DFT results

anatase TiO2(101) with 7.8 HBr per nm² adsorbed on the clean surface, 1.16 nm² cell by r2SCAN+rVV10 (remark: a rebuilt layer, which a real surface needn't reach) → mean Bader charge of lifted surface O bonded to 2 H from the added atoms, before modification -1.04 e, mean q_Bader(O) after modification, lifted surface O bonded to 2 added H atoms -1.20 e
originally adsorbate-free amorphous HfO2 following an uptake of 10.0 HF per nm², 1.20 nm² cell by r2SCAN+rVV10 (remark: a rebuilt layer, which a real surface needn't reach; one patch of a glass that a learned potential made) → mean Bader charge of lifted surface O bonded to 2 H from the added atoms, before modification -1.31 e, mean q_Bader(O) after modification, lifted surface O bonded to 2 added H atoms -1.25 e, mean bond length before surface treatment for the retained back bonds to hafnium of a lifted surface oxygen atom binding 2 added H 2.259 Å, mean intact O–Hf back-bond length after modification for a raised surface O atom bound to 2 added H 2.243 Å